Calculated properties

When tetragonal NbTe4Zr4 (I4/m) is calculated with r2SCAN+rVV10, the D_calc is 7.29 g/cm³, the formation energy ΔEcp relative to the most competing phases is 12 meV per atom, the energy of cohesion is 5.47 eV/atom and the electronic density of states at the Fermi level N(EF) is 0.45 per eV per atom.
When rhombohedral Ca2FN (R-3m) is calculated with r2SCAN meta-GGA, the D_calc is 3.07 g/cm³, the formation energy ΔEcp relative to the most competing phases is -70 meV per atom and the energy of cohesion is 4.72 eV/atom.
We ran r2SCAN+rVV10 on monoclinic AsGeSe (C2/m) and found that its D_calc is 5.04 g/cm³, its formation energy ΔEcp relative to the most competing phases is 59 meV per atom and its energy of cohesion is 3.42 eV/atom. Experiment gives AsGeSe (Pnna) a density of 5.03 g/cm³ (X-ray density, X-ray diffraction).
When tetragonal B2CrTa2 (P4/mbm) is calculated with r2SCAN meta-GGA, the D_calc is 12.82 g/cm³, the formation energy ΔEcp relative to the most competing phases is -21 meV per atom, the energy of cohesion is 7.08 eV/atom and the electronic density of states at the Fermi level N(EF) is 0.27 per eV per atom.
We ran r2SCAN+rVV10 on InSb2Se3 (P-1) and found that its D_calc is 5.65 g/cm³, its formation energy ΔEcp relative to the most competing phases is 78 meV per atom and its energy of cohesion is 3.06 eV/atom.
We ran r2SCAN meta-GGA on hexagonal BFe6Ga2 (P-62m) and found that its D_calc is 7.73 g/cm³, its formation energy ΔEcp relative to the most competing phases is 21 meV per atom, its energy of cohesion is 4.57 eV/atom and its electronic density of states at the Fermi level N(EF) is 0.64 per eV per atom.
We ran r2SCAN+U on monoclinic Ni2O8Te3 (C2/c) and found that its D_calc is 5.64 g/cm³ and its formation energy ΔEcp relative to the most competing phases is -19 meV per atom.
When tetragonal AlBCu2S4 (I-4) is calculated with r2SCAN meta-GGA, the D_calc is 3.77 g/cm³, the formation energy ΔEcp relative to the most competing phases is 12 meV per atom and the energy of cohesion is 4.37 eV/atom.
When Fe5Ga2Si (C2/m) is calculated with r2SCAN meta-GGA, the D_calc is 7.51 g/cm³, the formation energy ΔEcp relative to the most competing phases is 105 meV per atom, the energy of cohesion is 4.27 eV/atom and the electronic density of states at the Fermi level N(EF) is 0.49 per eV per atom.
When orthorhombic KO3P (Pnma) is calculated with r2SCAN meta-GGA, the D_calc is 2.43 g/cm³, the formation energy ΔEcp relative to the most competing phases is 13 meV per atom and the energy of cohesion is 4.99 eV/atom. In experiments on KO3P (phase not stated), the density is 2.39 g/cm³.
When tetragonal CaIr2Zr2 (I4/mmm) is calculated with r2SCAN meta-GGA, the D_calc is 8.99 g/cm³, the formation energy ΔEcp relative to the most competing phases is 2 meV per atom, the energy of cohesion is 6.32 eV/atom and the electronic density of states at the Fermi level N(EF) is 0.70 per eV per atom.
When chalcopyrite-type BeP2Si is calculated with r2SCAN+rVV10, the D_calc is 2.48 g/cm³, the formation energy ΔEcp relative to the most competing phases is -153 meV per atom and the energy of cohesion is 4.40 eV/atom.